Computed values

Compound, Symmetry, Case, Functional, Remark, Surface energy per unit area [J m-2]
B2 TiZn, Pm-3m, "(110) surface, 6.6 Å film", PBE, -, 1.82
(110)-oriented Al1 Ru2 Ta1 surface, P4/mmm, 8.7 Å thick, LDA, doubtful: it includes the strain energy of another functional's geometry, 2.78
(100)-oriented Zn1 Zr2 surface, I4/mmm, 8.2 Å thick, PBE, -, 1.65
(100)-oriented Hf1 O4 Sn1 surface, Cmmm, 10.1 Å thick, r²SCAN, -, 1.28
(11-20)-oriented As3 In5 P2 surface, R3m, 8.5 Å thick, PET-MAD-S 1.6 (machine-learned potential), -, 0.61
(11-20)-oriented Ge1 O4 Zn3 surface, R3m, 6.8 Å thick, PBEsol+D3(BJ), doubtful: it includes the strain energy of another functional's geometry, 1.03
(001)-oriented Cu2 Pt1 surface, P21/m, 12.8 Å thick, PBEsol, -, 1.54
(11-20)-oriented Al1 As1 In2 Sb2 surface, P3m1, 9.0 Å thick, PBE, -, 0.40
(010)-oriented Cd1 Hg3 Te6 Zn2 surface, Cm, 20.1 Å thick, LDA, -, 0.34
(001)-oriented N3 Nb1 Ti2 surface, I4/mmm, 6.4 Å thick, PET-OMAD-S (machine-learned potential), -, 1.34
(100)-oriented B1 C1 La1 surface, I4mm, 6.0 Å thick, PBEsol, -, 1.30
CuGa2SiN4, P-6m2, "(11-20) surface, 8.0 Å film", PET-OMAD-S (machine-learned potential), -, 1.76